Within DFT-r2SCAN, In2Y6NO [Fm-3m] is found to have a density of states within about 0.4 eV of the Fermi level of 0.463 states/eV per atom.